Experimentally, Zn2SiO4 (willemite, R-3) has a band gap of 5.4 eV and a density of 3.9 g/cm³. When Zn2SiO4 (space group I-42m) is calculated with HSE06, the calculated minimum direct energy gap is 5.15 eV, the calculated density is 4.25 g/cc and the decomposition energy ΔE$_d$ (compound minus competing phases) is 30 meV per atom.
We ran r2SCAN, for one domain at 0 K on orthorhombic MoScBiO$_6$ (space group Pca2$_1$, no. 29) and found that its absolute value of the piezoelectric charge constant d$_{33}$ along the c axis is 3.8 pC/N.
When tetragonal barium tritelluride (space group P-42$_1$m, no. 113) is calculated with HSE06, the calculated minimum direct energy gap is 1.60 eV.
When Zn2P2S6 (C2/m) is measured, the density is 3.18 g/cm³ (monoclinic). We ran r2SCAN+rVV10 on monoclinic zinc hexathiohypodiphosphate (space group C2/m, no. 12) and found that its calculated density is 3.23 g/cc, its decomposition energy ΔE$_d$ (compound minus competing phases) is -3 meV per atom and its cohesive energy is 3.42 eV/atom.